PBE0-D3(BJ)/SMD//B3LYP-D4 with no outer waters run on aqueous conversion of [Ga(CH3N5)2(OH)2(H2O)2]⁺ (octahedral, singlet, ligand bound by 2 ring N, protonated at ring N ×2) to [Ga(CH3N5)2(OH)2(H2O)]⁺ (trigonal bipyramidal, singlet, ligand bound by 2 ring N, protonated at ring N ×2), balanced by liquid water; ligand, in any protonation state: 5-aminotetrazolate (remark: not checked against measurements) finished: standard Gibbs energy change at 25 °C = -6.7 kJ/mol
transition-state theory on PBE0-D3(BJ) run on gas-phase reaction Pt(acac)2 + HF → PtF(acac) + Hacac, acac: acetylacetonato (remark: not checked against measurements; the saddle lies below the separated products; a lower saddle may have been missed; the barrier from the reactants' complex may be much higher) finished: common logarithm of the pseudo-unimolecular rate constant in s⁻¹ at 200 °C with the co-reactant at 100 Pa = -10.1, common logarithm of the pseudo-unimolecular rate constant in s⁻¹ at 300 °C with the co-reactant at 100 Pa = -6.4, common logarithm of the pseudo-unimolecular rate constant in s⁻¹ at 400 °C with the co-reactant at 100 Pa = -4.5